| compound | case | theory | remark | result |
|---|---|---|---|---|
| a regular C-O bond near the interface of SiO2 on 4H-SiC(1-100) | 0.4 Å into the amorphous SiO2 from interface 1, total charge 0, reaction: C-O + HF → C-F + H-O | HISS + transition-state theory with a kT/h prefactor | one path at one site in one model; may include a change elsewhere in the stack; not checked against measurements | log10(k<sub>f</sub>/s⁻¹) with zero-point energy correction at 125 °C -15.1; log10(k<sub>f</sub>/s⁻¹) with zero-point energy correction at 400 °C -3.4; log10 k_−1 (k_−1 in s⁻¹, reverse step, ZPE-corrected) at 125 °C 0.1; log10 k_−1 (k_−1 in s⁻¹, reverse step, ZPE-corrected) at 400 °C 5.6 |
| an O vacancy near the interface of SiO2 on Si(110) | 5.0 Å into the amorphous SiO2 from interface 1, total charge 0, reaction: Si-Si + a free H atom → Si• + H-Si, or a bridge of H | HISS + transition-state theory with a kT/h prefactor | one path at one site in one model; not checked against measurements | log10(k<sub>f</sub>/s⁻¹) with zero-point energy correction at 125 °C -6.9; log10(k<sub>f</sub>/s⁻¹) with zero-point energy correction at 400 °C 1.5; log10 k_−1 (k_−1 in s⁻¹, reverse step, ZPE-corrected) at 125 °C -24.6; log10 k_−1 (k_−1 in s⁻¹, reverse step, ZPE-corrected) at 400 °C -9.0 |
| an O vacancy near the interface of SiO2 on the polar faces of GaN | 1.1 Å into the amorphous SiO2 from interface 2, the N face, (000-1), of GaN against SiO2, total charge 0, reaction: Si-Si + a free H atom → Si• + H-Si, or a bridge of H | HSE06 + transition-state theory with a kT/h prefactor | one path at one site in one model; not checked against measurements | log10(k<sub>f</sub>/s⁻¹) with zero-point energy correction at 125 °C 2.8; log10(k<sub>f</sub>/s⁻¹) with zero-point energy correction at 400 °C 7.1; log10 k_−1 (k_−1 in s⁻¹, reverse step, ZPE-corrected) at 125 °C -7.9; log10 k_−1 (k_−1 in s⁻¹, reverse step, ZPE-corrected) at 400 °C 0.9 |
| SiO2 on Si0.5Ge0.5(001) strained to Si | Si dangling bond (backed by two Si and one Ge, a centre of the Pb family) near the interface, 0.9 Å into the Si0.5Ge0.5 from interface 1, total charge 0, reaction: Si-F + H2O → Si-OH + HF | HISS + transition-state theory with a kT/h prefactor | one path at one site in one model; the reactants have a lower arrangement; not checked against measurements | log10(k<sub>f</sub>/s⁻¹) with zero-point energy correction at 125 °C 2.1; log10(k<sub>f</sub>/s⁻¹) with zero-point energy correction at 400 °C 6.7 |